Simulation summary

- LuPu2O4 [Fd-3m]: r2SCAN+U interband ε_2 at 0.5 eV 0.80, interband ε_2 at 0.75 eV 2.4, interband ε_2 at 1 eV 6.0, interband ε_2 at 1.25 eV 5.8, interband ε_2 at 1.5 eV 4.4, interband ε_2 at 2 eV 3.3